{"formula": "Ge2H4O2SSe", "sg": "Pc, no. 7", "xc": "r2SCAN+D3(BJ)", "hole mass (harmonic mean over directions) [m_e]": 1.125}
{"formula": "Sb4N6O", "sg": "Pnnm, no. 58", "xc": "HSE06", "remark": "doubtful", "hole mass (harmonic mean over directions) [m_e]": 4.295}
{"formula": "C12O12Ru4S4", "sg": "I-43m, no. 217", "case": "pressure: 1.5 GPa", "xc": "GLLB-SC", "remark": "doubtful", "hole mass (harmonic mean over directions) [m_e]": 6.996}
{"formula": "B2SbAs", "sg": "Cm, no. 8", "case": "uniaxial [100] strain of +1%", "xc": "GLLB-SC", "hole mass (harmonic mean over directions) [m_e]": 0.286}
{"formula": "GeGaSbSe", "sg": "P3m1, no. 156", "xc": "SCAN", "hole mass (harmonic mean over directions) [m_e]": 0.243}
{"formula": "Ti3Br2Cl4", "sg": "P3m1, no. 156", "xc": "LDA", "hole mass (harmonic mean over directions) [m_e]": 0.902}
{"formula": "NaBaAgHfS4", "sg": "P-42c, no. 112", "xc": "PBEsol", "hole mass (harmonic mean over directions) [m_e]": 0.791, "energy relative to the I-4 order [meV/atom]": 8.085}
{"formula": "AlB3N4", "sg": "Cm, no. 8", "xc": "rev-vdW-DF2", "hole mass (harmonic mean over directions) [m_e]": 1.557, "shear modulus (Hill average) [GPa]": 82.48, "Young's modulus (Hill average) [GPa]": 217.0, "Poisson's ratio (Hill average)": 0.316, "longitudinal speed of sound in a polycrystal [km/s]": 10.45}
{"formula": "ScAgCr2O8", "sg": "I-4m2", "case": "at 12 GPa", "xc": "r2SCAN", "hole mass (harmonic mean over directions) [m_e]": 1.732}
{"formula": "Tl2PdF3Br", "sg": "Amm2, no. 38", "case": "sheared by +4.5% between the [001] and [100] axes", "xc": "MS0", "remark": "doubtful", "hole mass (harmonic mean over directions) [m_e]": 2.195}
{"formula": "RbKAgAs", "sg": "P21/m, no. 11", "xc": "SOGGA", "hole mass (harmonic mean over directions) [m_e]": 2.168}
{"formula": "Cs2La2TeSe3", "sg": "P3m1, no. 156", "case": "+2% (11-20) biaxial strain", "xc": "PBEsol", "hole mass (harmonic mean over directions) [m_e]": 0.687, "energy relative to the unstrained cell [meV/atom]": 5.181, "mean in-plane stress, positive in tension [GPa]": 1.149}